{"formula": "La₂AgSi", "case": "film, in (010) orientation,, about 9 Å thick, orientation given in the ordered crystal's axes, with gold in place of the outermost silver", "xc": "DFT-LDA", "average DOS within approximately ±0.2 eV of the Fermi level [states/eV per atom]": 1.067}
{"formula": "TaRh₃", "sg": "P6₃/mmc, #194", "case": "(0001) surface plane, thickness t = 6.6 Å", "xc": "GGA-PBEsol", "average DOS within approximately ±0.2 eV of the Fermi level [states/eV per atom]": 1.097}
{"formula": "HfNb2Si2", "sg": "P4/mbm", "xc": "r2SCAN meta-GGA", "average DOS within approximately ±0.2 eV of the Fermi level [states/eV per atom]": 0.199}
{"formula": "Zr₂TiTe₆", "sg": "C2/m, #12", "case": "atomically thin sheet, 1L nanosheet", "xc": "rVV10", "average DOS within approximately ±0.2 eV of the Fermi level [states/eV per atom]": 0.366}
{"formula": "Hf₂Ga₂Al", "sg": "Fdd2, #43", "case": "(100) surface plane, thickness t = 11.6 Å", "xc": "BLYP", "average DOS within approximately ±0.2 eV of the Fermi level [states/eV per atom]": 0.629}
{"formula": "AgSnBi", "sg": "I4mm, #107", "xc": "GGA-PBEsol", "average DOS within approximately ±0.2 eV of the Fermi level [states/eV per atom]": 0.422, "G_VRH [GPa]": 10.79, "aggregate Young's modulus Y (VRH) [GPa]": 30.62, "second-order elastic constant C11 [GPa]": 82.85, "second-order elastic constant C12 [GPa]": 57.76, "second-order elastic constant C13 [GPa]": 55.38}
{"formula": "MgYZn", "sg": "P6̄2m, #189", "xc": "HSE06 hybrid DFT", "average DOS within approximately ±0.2 eV of the Fermi level [states/eV per atom]": 0.548}
{"formula": "Ca₂In₃", "sg": "Fdd2, #43", "xc": "r²SCAN+rVV10+SOC", "average DOS within approximately ±0.2 eV of the Fermi level [states/eV per atom]": 0.419}
{"formula": "Mg4CuGa", "sg": "C2/c", "case": "(001) surface, 9.5 Å film", "xc": "r2SCAN meta-GGA", "average DOS within approximately ±0.2 eV of the Fermi level [states/eV per atom]": 0.404}
{"formula": "Co₂NiAl₄", "sg": "R3m, #160", "case": "(112̄0) surface plane, thickness t = 4.1 Å", "xc": "HSE06 hybrid DFT", "average DOS within approximately ±0.2 eV of the Fermi level [states/eV per atom]": 0.355, "largest on-site spin moment [μB]": 1.829}
{"formula": "Sc₄ZrN₄", "sg": "I4/m, #87", "case": "(100) surface plane, thickness t = 10.7 Å", "xc": "r2SCAN meta-GGA", "average DOS within approximately ±0.2 eV of the Fermi level [states/eV per atom]": 0.368}
{"formula": "SrLaIr₂Ga₂", "sg": "P3̄m1, #164", "xc": "r2SCAN meta-GGA", "average DOS within approximately ±0.2 eV of the Fermi level [states/eV per atom]": 0.637}